Simulation summary

the (010) Al2GeSiO7 surface [Cm] (d_slab = 11.8 Å) was studied in r2SCAN, where its surface energy equals 1.9 J/m^2. The (010) surface of Ag2O3 [Fdd2] (12.8 Å film) was studied in PBEsol, where its ⟨d_NN⟩ equals 1.970 angstrom, its film thickness t from the outermost nuclear positions equals 11.59 angstrom and its minimum interatomic distance equals 1.948 angstrom. Within PBE, the Ge_{Mg}⁰ defect in MgCdGe2As4 [I-4] (32 atoms per supercell) is found to have a calculated ε(lowest unoccupied) − ε(highest occupied) of 0.000 eV. the (010) Fe3Ni2 surface [Fmmm] (d_slab = 3.8 Å) was studied in PBE, where its surface energy equals 2.2 J/m^2. Within MACE-MPA-0 (machine-learned potential), CsRb2TaO8 [I-42m] is found to have an elastic Debye temperature θ_D of 243.2 K. Within PET-OMat-S (machine-learned potential), the V_{S}⁰ defect (site 2 of 3) in ordered ZrS1.5Se0.5 [P3m1] (24-atom cell, chemical potentials of the pure elements) (remark: doubtful: it includes the strain energy of another functional's geometry) is found to have a formation energy of 1.9 eV. Within PBE+D3(BJ), a sheet of NbSSe [R3m] (3 ML) is found to have a cleavage energy of 0.6 J/m^2. Within r2SCAN, the N_{O} defect in B4 ZnO (12.5% N-doped) (remark: doubtful) is found to have a net spin magnetization integrated over the cell of 1 μ_B. A neutral B vacancy (next to 6 B) in B6P [R-3m] (28-atom cell, P-rich) was studied in PBEsol, where its formation energy equals 4.6 eV. the (11-20) MgCdZnTe3 surface [P3m1] (d_slab = 6.8 Å) was studied in PBE+D3 (remark: doubtful: it includes the strain energy of another functional's geometry), where its surface energy equals 0.4 J/m^2. Within r2SCAN, KTiPBr2 [P-6m2] is found to have a lattice parameter a of 4.194 angstrom and a c lattice constant of 9.347 angstrom. the (100) CaAg surface [Cmcm] (d_slab = 4.1 Å) was studied in r²SCAN+rVV10 (remark: doubtful: it includes the strain energy of another functional's geometry), where its surface energy equals 0.8 J/m^2. MgCdSn2O6 [R3] was studied in HSE06@PBE, where its calculated band gap equals 3.4 eV. Within RPBE+D3, Cd substituting for In in delafossite CuInO2 [R-3m] (1 in 7) is found to have a calculated max. energy gap near E_F of 0.709 eV and a calculated ε(lowest unoccupied) − ε(highest occupied) of 0.000 eV. Within PBEsol, Sn2HfGe3Si2O16 [Pmm2] is found to have a directional harmonic mean hole mass ⟨1/m_h*⟩⁻¹ of 1.458 mₑ and an E_mix (ref. SnGe2SiO8 and SnHf2SiO8, both Imm2) of 19.16 meV atom⁻¹. the (311) Cu surface [Fm-3m] (d_slab = 17.0 Å) was studied in LDA, where its surface energy equals 2.1 J/m^2. Measurements on Cu (Fm-3m) find a mean surface energy of 1.725 J/m². A sheet of tetradymite-type Bi2Se2Te (1-layer slab) was studied in r²SCAN+D3(BJ), where its ionization potential equals 6.2 eV. Within rVV10, a sheet of PbZnO2 [P4mm] (2 ML) (remark: doubtful) is found to have an ionization potential of 4.5 eV. MnPdNiAl [P4mm] was studied in PET-OMat-S (machine-learned potential), where its Voigt–Reuss–Hill shear modulus equals 46.41 GPa, its isotropic Young's modulus in the Voigt–Reuss–Hill (VRH) scheme equals 125.6 GPa, its single-crystal elastic constant C11 equals 174.6 GPa, its single-crystal elastic constant C12 equals 117.0 GPa, its single-crystal elastic constant C13 equals 136.0 GPa and its single-crystal elastic constant C33 equals 159.7 GPa. A sheet of LiBiCl4 [C2/m] (1-layer slab) was studied in r²SCAN+rVV10, where its ionization potential equals 7.8 eV. the (11-20) ordered Ga0.5Al0.5N surface [P3m1] (d_slab = 4.8 Å) was studied in HSE06@PBE, where its calculated band gap equals 2.7 eV. Within PBE, Ta2TiC3 [P-3m1] is found to have a lattice parameter a of 3.139 angstrom and a c lattice constant of 7.668 angstrom. Within r2SCAN, NbCr2 [P63/mmc] is found to have a near-Fermi-level density of states (DOS, window half-width ≈ 0.4 eV) of 0.950 states/eV per atom. Within PBE, Cu substituting for Ni in K2NiF4 [I4/mmm] (1 in 4) is found to have a calculated ε(lowest unoccupied) − ε(highest occupied) of 0.000 eV.